DFT results

| crystal | space group | functional | remark | bulk modulus B0 [GPa] |
|---|---|---|---|---|
| cubic CMn8N | Fm-3m | DFT (PBEsol) | doubtful | 242 |
| tetragonal BaC2Co2 | I4/mmm | hybrid DFT (HSE06) | - | 142 |
| rhombohedral BrCl2K | R-3m | vdW-DF-cx | - | 14 |
| InGa4As4P | Imm2 | PET-MAD-S 1.6 (machine-learned potential) | - | 64 |
| tetragonal Ba2CdO6W | I4/m | DFT (r2SCAN) | - | 133 |
| orthorhombic ordered Mg0.5Cd0.5Se0.25Te0.75 | Amm2 | PET-OMat-S (machine-learned potential) | - | 36 |
| monoclinic ordered La2S2Te0.5Se0.5 | C2/m | HISS | - | 49 |
| RbLaSeTe | R3m | PET-OMAD-S (machine-learned potential) | - | 28 |